DFT results

Formula; Case; Functional; Remark; Average surface M–N_3c bond length [Å]; Mean Bader charge of 3-coordinate nitrogen at the surface [e]; Average surface M–N_4c bond length [Å]; Mean Bader charge of 4-coordinate nitrogen at the surface [e]; Average surface M–O_3c bond length [Å]; Mean Bader charge of 3-coordinate oxygen at the surface [e]
freestanding (11-20)-oriented α-Al2O3 (corundum structure, R-3c) film 6 cation layers thick; Miller indices based on a 4.8 × 4.8 × 13.0 Å unit cell, replacement of 3 O with 2 N, 1 such per 36 Å² cell on each surface; r2SCAN+rVV10; not checked against measurements; 1.88; -2.34; 1.95; -2.36; 1.87; -1.67